Calculated properties

a free-standing (001) film of 6 cation layers cut from polar orthorhombic (Pca21) HfO2 (polar axis c, at -1.5% biaxial strain, with 1 × (OH⁻ added on the positive face and H⁺ added on the negative face) per 25 Å² cell) was studied in r2SCAN+rVV10 (remark: not checked against measurements), where its tension-positive in-plane stress of the strain-matched bulk in the direction of the 4.94 Å cell edge equals -7.86 GPa, its transverse in-plane stress in an equally strained bulk crystal (⊥ to the cell's 4.94 Å side, tension taken as positive) equals -8.32 GPa, its in-plane shear stress along the 4.94 Å cell axis (absolute value, bulk reference at the same strain) equals 0.03 GPa, its tensile surface stress along the 4.94 Å in-plane lattice vector (compression negative) equals 2.86 N/m, its in-plane surface stress normal to the 4.94 Å lattice vector (positive = tensile) equals 0.07 N/m and its absolute shear surface stress along the 4.94 Å lattice vector equals 1.89 N/m.